We ran r²SCAN on BaIr₂GaGe (space group I4mm) and found that its mean Bader basin volume (Ba) is 24.8 Å³, its mean Bader basin volume (Ir) is 22.4 Å³, its mean Bader basin volume (Ga) is 16.6 Å³ and its mean Bader basin volume (Ge) is 18.1 Å³.
When Ni₆RuPt₅ (space group Immm) is calculated with r²SCAN, the mean Bader basin volume (Ni) is 10.0 Å³, the mean Bader basin volume (Ru) is 14.0 Å³ and the mean Bader basin volume (Pt) is 16.5 Å³.
We ran r²SCAN on TlP₅ (thallium pentaphosphide) (space group Pmc2₁) and found that its mean Bader basin volume (Tl) is 31.5 Å³ and its mean Bader basin volume (P) is 22.2 Å³.
When BaMgRhZn₂ (space group P4/mmm) is calculated with r²SCAN, the mean Bader basin volume (Ba) is 29.3 Å³, the mean Bader basin volume (Mg) is 11.0 Å³, the mean Bader basin volume (Rh) is 34.1 Å³ and the mean Bader basin volume (Zn) is 22.9 Å³.
When Ta₂PtSe₄S₂ (space group C2/m) is calculated with r2SCAN+rVV10, the mean Bader basin volume (Pt) is 19.8 Å³, the mean Bader basin volume (Ta) is 12.6 Å³, the mean Bader basin volume (Se) is 25.7 Å³ and the mean Bader basin volume (S) is 22.9 Å³.
We ran r²SCAN on La₂Ir₃AgAs₄ (space group P-4m2) and found that its mean Bader basin volume (La) is 20.9 Å³, its mean Bader basin volume (Ir) is 21.3 Å³, its mean Bader basin volume (Ag) is 17.5 Å³ and its mean Bader basin volume (As) is 17.6 Å³.
When NpRu₂Si₂ (space group I4/mmm) is calculated with r²SCAN, the mean Bader basin volume (Np) is 20.0 Å³, the mean Bader basin volume (Ru) is 18.5 Å³ and the mean Bader basin volume (Si) is 13.6 Å³.
When TiNbCAs (space group P63mc) is calculated with r²SCAN, the mean Bader basin volume (Ti) is 9.0 Å³, the mean Bader basin volume (Nb) is 12.5 Å³, the mean Bader basin volume (C) is 12.9 Å³ and the mean Bader basin volume (As) is 20.6 Å³.
When ScCu5Al2 (space group P4/mmm) is calculated with r²SCAN, the mean Bader basin volume (Sc) is 10.1 Å³, the mean Bader basin volume (Cu) is 15.5 Å³ and the mean Bader basin volume (Al) is 10.3 Å³.
We ran r2SCAN+U on RbFe(HPO₃)₂ (space group P6₃mc) and found that its mean Bader basin volume (Rb) is 25.6 Å³, its mean Bader basin volume (Fe) is 7.4 Å³, its mean Bader basin volume (H) is 8.9 Å³, its mean Bader basin volume (P) is 3.6 Å³ and its mean Bader basin volume (O) is 15.8 Å³.
When BaBe₂AsP (space group I4mm) is calculated with r²SCAN, the mean Bader basin volume (Ba) is 25.2 Å³, the mean Bader basin volume (Be) is 2.5 Å³, the mean Bader basin volume (As) is 33.0 Å³ and the mean Bader basin volume (P) is 31.4 Å³.
We ran r²SCAN on Y₈RhAg₂ (space group C2/m) and found that its mean Bader basin volume (Y) is 21.7 Å³, its mean Bader basin volume (Rh) is 44.0 Å³ and its mean Bader basin volume (Ag) is 40.8 Å³.
When Sc₆Sn₂O (space group P-3m1) is calculated with r²SCAN, the mean Bader basin volume (Sc) is 14.7 Å³, the mean Bader basin volume (Sn) is 39.4 Å³ and the mean Bader basin volume (O) is 12.4 Å³.
We ran r2SCAN+rVV10 on C₃H₅BrN₂O (space group P2₁/c) and found that its mean Bader basin volume (C) is 10.4 Å³, its mean Bader basin volume (H) is 4.4 Å³, its mean Bader basin volume (O) is 15.4 Å³, its mean Bader basin volume (N) is 11.4 Å³ and its mean Bader basin volume (Br) is 40.0 Å³.
We ran r2SCAN+rVV10 on ScI₄ (space group P-1) and found that its mean Bader basin volume (Sc) is 11.3 Å³ and its mean Bader basin volume (I) is 48.7 Å³.
When Ta₇Mo (space group R-3m) is calculated with r²SCAN, the mean Bader basin volume (Ta) is 17.6 Å³ and the mean Bader basin volume (Mo) is 18.7 Å³.